Simulation summary

| Crystal | Space group | Case | Theory | Remark | γ_surf [J/m2] | experiment |
|---|---|---|---|---|---|---|
| HfWO4 | P4/mmm | (101) surface, 5.7 Å film | PET-OMat-S (machine-learned potential) | - | 1.0 | - |
| zirconium nitride (ZrN) | P63/mmc | (10-10) slab, film 5.5 angstroms in thickness | DFT (PBE) | doubtful: it includes the strain energy of another functional's geometry | 1.4 | - |
| MgTe2Zn | R3m | (11-20) slab, film 6.6 angstroms in thickness | SevenNet-0 (machine-learned potential) | - | 0.3 | - |
| GeSiTi | P2/c | (001) slab, film 9.1 angstroms in thickness | PET-OMat-S (machine-learned potential) | - | 1.5 | - |
| Pb6S5Se | C2/m | (100) slab, film 12.6 angstroms in thickness | DFT (PBEsol) | - | 0.4 | - |
| O'3-sodium nickel oxide | - | (100) slab, film 10.0 angstroms in thickness | PET-OMat-S (machine-learned potential) | - | 1.1 | - |
| Pt2Mo-type Ni2V | - | (100) slab, film 5.0 angstroms in thickness | MEAM (force field) | - | 2.4 | - |
| Al3Ga2Sb5 | C2 | (100) slab, film 19.4 angstroms in thickness | RPBE | doubtful: it includes the strain energy of another functional's geometry | 0.7 | - |
| cadmium antimonide (CdSb) | Pbca | (001) slab, film 12.8 angstroms in thickness | DFT (PBEsol) | - | 0.3 | - |
| C4Si3Ta | P3m1 | (11-20) slab, film 7.8 angstroms in thickness | PET-OMat-S (machine-learned potential) | - | 2.1 | - |
| C2MnNb | P63/mmc | (10-10) slab, film 12.2 angstroms in thickness | DFT (PBEsol) | doubtful | 2.3 | - |
| Cu2Ge2Y | I4/mmm | (100) slab, film 4.0 angstroms in thickness | DFT (PBE) | doubtful: it includes the strain energy of another functional's geometry | 1.2 | - |
| PtSi2Ti | Pmc21 | (010) slab, film 19.9 angstroms in thickness | PET-OMat-S (machine-learned potential) | - | 1.5 | - |
| delafossite LaCuO2 | R-3m | (11-20) surface, 3.9 Å film | DFT (LDA) | - | 0.8 | - |
| L11 NiCu | R-3m | (11-20) surface, 3.7 Å film | MACE-MPA-0 (machine-learned potential) | - | 2.0 | - |
| matlockite (PbFCl) | P4/nmm | (100) surface, 4.1 Å film | PBE+SOC | - | 0.1 | - |
| AlGaN2 | P3m1 | (11-20) slab, film 4.7 angstroms in thickness | DFT (PBEsol) | - | 2.2 | - |
| wurtzite MgS | P63mc | (10-10) surface, 13.9 Å film | DFT (PBEsol) | - | 0.6 | - |
| C5Ta4 | I4/m | (001) slab, film 6.6 angstroms in thickness | DFT (PBE) | - | 1.5 | - |
| palladium disulfide (PdS2) | Pbca | (010) slab, film 8.4 angstroms in thickness | DFT (LDA) | - | 0.8 | - |
| rutile-type silica | - | (100) slab, film 8.4 angstroms in thickness | DFT (r2SCAN) | - | 1.4 | SiO2 (phase not stated): mean surface energy = 0.307 J/m² (silica) |
| Tl | P63/mmc | (0001) surface, 5.6 Å film | CHGNet 0.3.0 (machine-learned potential) | - | 0.2 | Tl (phase not stated): mean surface energy = 0.562 J/m² (525 to 559 K) |
| CoCuAl2 | P4/mmm | (110) surface, 6.1 Å film | DFT (LDA) | doubtful: it includes the strain energy of another functional's geometry | 2.1 | - |
| Al2CoNi | P4/mmm | (110) slab, film 7.9 angstroms in thickness | DFT (r2SCAN) | - | 2.0 | - |
| S4SeZn5 | R3m | (11-20) slab, film 3.9 angstroms in thickness | DFT (PBE) | - | 0.3 | - |
| aluminum antimonide (AlSb) | - | (110) slab, film 10.9 angstroms in thickness | DFT (PBEsol) | - | 0.6 | - |
| MgS5Zn4 | R3m | (11-20) slab, film 5.8 angstroms in thickness | DFT (PBEsol) | doubtful: it includes the strain energy of another functional's geometry | 0.6 | - |
| AlAu2Mn | Fm-3m | (110) slab, film 9.0 angstroms in thickness | RPBE | doubtful: it includes the strain energy of another functional's geometry | 0.8 | - |
| corundum-type gallium oxide | - | (0001) slab, film 9.0 angstroms in thickness | PBE+D3(BJ) | doubtful: it includes the strain energy of another functional's geometry | 1.4 | - |
| tantalum pentoxide (Ta2O5) | Pmmn | (010) slab, film 19.5 angstroms in thickness | DFT (PBE) | - | 0.7 | - |
| AlCoRhTi | P4mm | (110) slab, film 8.5 angstroms in thickness | DFT (r2SCAN) | doubtful: it includes the strain energy of another functional's geometry | 1.8 | - |
| C3Ge2Si4Sn | I-4m2 | (100) slab, film 6.9 angstroms in thickness | DFT (r2SCAN) | doubtful: it includes the strain energy of another functional's geometry | 1.3 | - |